Compound  Space group  Case  Method  Remark  Result
orthorhombic PtSi  Pnma, orthorhombic  (001) facet, 11.8 Å thick  PBEsol  -  N(E) within ~0.2 eV of E_F 0.311 states/eV per atom
Ta3Ge5Si  C2  -  PBEsol  -  N(E) within ~0.2 eV of E_F 0.388 states/eV per atom
hexagonal VSi2  -  (0001) facet, 8.4 Å thick  r2SCAN  -  N(E) within ~0.2 eV of E_F 0.378 states/eV per atom; spin polarisation of the electronic states near the Fermi level -15.81 %; maximum atom-resolved spin moment 1.352 μB
Li2Mg  Cmcm, orthorhombic  -  r2SCAN+D3(BJ)  -  N(E) within ~0.2 eV of E_F 0.446 states/eV per atom
VWN2  Imm2, orthorhombic  (100) facet, 5.7 Å thick  r2SCAN  -  N(E) within ~0.2 eV of E_F 0.647 states/eV per atom
beta-MoGe2  I4/mmm, tetragonal  (110) facet, 11.8 Å thick  PBEsol  -  N(E) within ~0.2 eV of E_F 0.689 states/eV per atom
Sr2CuO2Br2  I4/mmm  (100) surface, 8.0 Å film  LDA  -  N(E) within ~0.2 eV of E_F 0.364 states/eV per atom
Ti4NbN5  Immm, orthorhombic  (001) facet, 22.6 Å thick  PBEsol  -  N(E) within ~0.2 eV of E_F 0.421 states/eV per atom
V2N  I41/amd, tetragonal  (110) facet, 5.6 Å thick  WC  -  N(E) within ~0.2 eV of E_F 1.047 states/eV per atom
ordered W0.5Mo0.5GeSi  C2/m, monoclinic  (110) facet, 6.0 Å thick  PBEsol  -  N(E) within ~0.2 eV of E_F 0.649 states/eV per atom
BaScGa8  C2/m, monoclinic  (010) facet, 9.2 Å thick  rev-vdW-DF2  -  N(E) within ~0.2 eV of E_F 0.337 states/eV per atom
PdSe2  Pa-3  (001) surface, 9.4 Å film  r2SCAN  -  N(E) within ~0.2 eV of E_F 0.393 states/eV per atom
ScCo2Si2  I4/mmm  (100) surface, 5.6 Å film  PBE  -  N(E) within ~0.2 eV of E_F 0.754 states/eV per atom
IrNiSi2  Pmn21, orthorhombic  (010) facet, 10.5 Å thick  PBE  -  N(E) within ~0.2 eV of E_F 0.594 states/eV per atom
GaSn  P63/mmc, hexagonal  (10-10) facet, 3.8 Å thick  PBE  -  N(E) within ~0.2 eV of E_F 0.633 states/eV per atom
CuAlH4  Cmmm, orthorhombic  (100) facet, 11.8 Å thick  PBE+D3(BJ)  -  N(E) within ~0.2 eV of E_F 0.062 states/eV per atom
WRu3  P63/mmc, hexagonal  (0001) facet, 6.5 Å thick  LDA  -  N(E) within ~0.2 eV of E_F 1.069 states/eV per atom
Co2PdNi  Pmmm, orthorhombic  (110) facet, 4.2 Å thick  r2SCAN  -  N(E) within ~0.2 eV of E_F 0.861 states/eV per atom; spin polarisation of the electronic states near the Fermi level -71.34 %; maximum atom-resolved spin moment 2.087 μB
LiMgPdHg  F-43m, cubic  (110) facet, 6.9 Å thick  PBEsol  -  N(E) within ~0.2 eV of E_F 0.503 states/eV per atom
Au3Ag2  -  (001) film, about 7 Å thick ({110} on the underlying cubic axes), with Cd for the outermost Ag  AM05  -  N(E) within ~0.2 eV of E_F 0.428 states/eV per atom
MoSiC2  P3m1, trigonal  (11-20) facet, 4.6 Å thick  r2SCAN  -  N(E) within ~0.2 eV of E_F 0.440 states/eV per atom
AgNiIn  I4mm, tetragonal  (100) facet, 4.7 Å thick  LDA  doubtful  N(E) within ~0.2 eV of E_F 0.735 states/eV per atom
FeCo4  C2/m, monoclinic  (001) facet, 5.3 Å thick  PBE  -  N(E) within ~0.2 eV of E_F 1.151 states/eV per atom; spin polarisation of the electronic states near the Fermi level -67.35 %; maximum atom-resolved spin moment 2.385 μB
TiW4  Fmmm, orthorhombic  (010) facet, 4.5 Å thick  PBEsol  -  N(E) within ~0.2 eV of E_F 1.542 states/eV per atom